First-principles data

## tetragonal barium iridium phosphide (BaIr2P2) [I4/mmm, no. 139], (101)-oriented surface, film 11.3 angstroms in thickness
DFT-PBEsol results
surface formation energy: 1.11 J/m²

## rhombohedral LaCr2BO6 [R32, no. 155]
MS2 results
largest local magnetic moment (spin contribution): 2.642 μB